Simulation summary

Crystal; Symmetry; System; Method; Remark; Result
orthorhombic Ti3Se; Cmcm; (010)-oriented surface, 9.4-Å-thick slab; r2SCAN+D3(BJ)-ATM; -; computed band gap 0.0 eV
tetragonal Ru2Sc3Mg; P4/mmm; (110)-oriented surface, 4.5-Å-thick slab; vdW-DF2; doubtful: it includes the strain energy of another functional's geometry; surface energy 1.3 J/m2
tetragonal ZnAgTe2; I-42d; -; PET-OMat-S (machine-learned potential); -; "Voigt–Reuss–Hill shear modulus 3.80 GPa; Young's modulus (Voigt–Reuss–Hill average) 11.05 GPa; elastic stiffness c11 45.83 GPa; elastic stiffness c12 43.32 GPa; elastic stiffness c13 36.12 GPa; elastic stiffness c33 44.10 GPa"
tetragonal GaMn2Ge; I4mm; (110)-oriented surface, 7.7-Å-thick slab; HSE03; -; workfunction 4.3 eV
cubic K2NiF6 (potassium hexafluoronickelate(IV)); Fm-3m; (111)-oriented surface, 14.0-Å-thick slab; DFT-HSE06; -; conduction band minimum below the vacuum level 5.0 eV
TaW7; Pm-3; -; DFT-HSE06; -; formation energy per atom 0.1 eV per atom
orthorhombic Hg3STe2; Cmc21; (010)-oriented surface, 7.7-Å-thick slab; DFT-PBEsol; -; surface energy 0.1 J/m2
LaLuO3; P63/mmc; -; DFT-HSE06; -; cell volume per atom 16 Å³/atom